Computed values

Q: What does LAK give for HfTi2SiO8 (Pmmm) (under an applied pressure of 5 GPa)?
A: The cell volume per atom is 10.4 Å3/atom.

Task: estimate the PET-OMAD-S (machine-learned potential) result for Ti8Si5Ge3 (P2/m) (+2% uniaxial strain along [001]).
Answer: cell volume per atom 14.7 Å3/atom

Q: What does PET-OMAD-S (machine-learned potential) give for AgCu3Ru2S6 (C2/m)?
A: The cell volume per atom is 18.6 Å3/atom.

Task: estimate the MACE-MPA-0 (machine-learned potential) result for CsSrF3 (Pm-3m).
Answer: cell volume per atom 22.6 Å3/atom

Task: estimate the DFT (PBE) result for L12 FeAu3 (remark: not the ground state).
Answer: cell volume per atom 17.1 Å3/atom

Task: estimate the GFN1-xTB (tight binding) result for Ga5P2As2Sb (Imm2).
Answer: cell volume per atom 24.3 Å3/atom

Task: estimate the DFT (PBEsol) result for ordered Cd0.5Hg0.5Te (P3m1) ((0001)-plane biaxial strain: -2%).
Answer: cell volume per atom 33.4 Å3/atom

Q: What does PET-OMat-S (machine-learned potential) give for Cd5Zn3SSe7 (R3m)?
A: The cell volume per atom is 27.0 Å3/atom.

Q: What does PET-MAD-S 1.6+D3(BJ) (machine-learned potential) give for ordered W0.75Mo0.25S2 (Pmm2) ((010)-plane biaxial strain: +1.6%)?
A: The cell volume per atom is 18.4 Å3/atom.

Q: What does EAM (force field) give for W4Ta3 (C2/m)?
A: The cell volume per atom is 16.6 Å3/atom.

Q: What does DFT (PBE) give for Ba3Al3SiGe2 (R32) (+1.5% biaxial strain in the (0001) plane)?
A: The cell volume per atom is 29.1 Å3/atom.

Task: estimate the rev-vdW-DF2 result for MoTiSe3Te (P21/m) (-0.5% uniaxial strain along [100]).
Answer: cell volume per atom 22.2 Å3/atom